Calculated properties

formula  space group  system  method  remark  result
MgCuSn  F-43m  neutral Sn vacancy, 24-atom cell  RPBE  doubtful  density of states within about 0.4 eV of the Fermi energy 0.369 states/eV per atom
Fe3AlH  Pm-3m  -  RPBE  -  density of states within about 0.4 eV of the Fermi energy 0.716 states/eV per atom; spin polarization near E_F -67.15 %; largest atomic spin magnetic moment 2.050 μ_B
Sn3ZrTe8  R-3m  arsenic-on-tellurium substitution (next to 3 Sn), 6.25% As doping  r2SCAN meta-GGA  -  density of states within about 0.4 eV of the Fermi energy 0.504 states/eV per atom
WV3O8  Pmm2  N substituting for O (site 5 of 6), 6.25% N  r2SCAN meta-GGA  -  density of states within about 0.4 eV of the Fermi energy 0.265 states/eV per atom; spin polarization near E_F 76.40 %; total magnetization of the cell 8.912 μ_B; largest atomic spin magnetic moment 1.423 μ_B
cubic Laves phase Pt2Sr  -  -  DFT (PBE)  -  density of states within about 0.4 eV of the Fermi energy 0.573 states/eV per atom
Zr2CSn MAX phase  P6_3/mmc  -  r2SCAN meta-GGA  -  density of states within about 0.4 eV of the Fermi energy 0.364 states/eV per atom
Co2Fe5  Fmmm  -  DFT (PBE)  -  density of states within about 0.4 eV of the Fermi energy 0.914 states/eV per atom; spin polarization near E_F -20.40 %; largest atomic spin magnetic moment 2.648 μ_B
gamma-ferrous orthosilicate  Fd-3m  aluminum-on-silicon substitution, 1 in every 4 substituted  DFT (PBE)  -  density of states within about 0.4 eV of the Fermi energy 0.356 states/eV per atom; spin polarization near E_F -98.96 %; total magnetization of the cell 33 μ_B; largest atomic spin magnetic moment 3.674 μ_B
Hf2ZrC2N  C2/m  -  DFT (PBEsol)  -  density of states within about 0.4 eV of the Fermi energy 0.207 states/eV per atom; enthalpy of mixing ΔH_mix from the C2/m end members Hf2ZrN3 and Hf2ZrC3 -54.20 meV/atom
TaYSi2  Pmc2_1  hafnium-on-tantalum substitution, 25% Hf doping  r2SCAN meta-GGA  -  density of states within about 0.4 eV of the Fermi energy 0.332 states/eV per atom
Mn3Si  Fm-3m  neutral Mn vacancy (next to 8 Mn), 32-atom cell  r2SCAN meta-GGA  -  density of states within about 0.4 eV of the Fermi energy 0.825 states/eV per atom; spin polarization near E_F 25.47 %; total magnetization of the cell 53.59 μ_B; largest atomic spin magnetic moment 2.940 μ_B
Pd2Pt3  C2/m  nickel-on-palladium substitution, 1 in every 12 substituted  r2SCAN+rVV10  doubtful  density of states within about 0.4 eV of the Fermi energy 1.299 states/eV per atom; spin polarization near E_F -13.62 %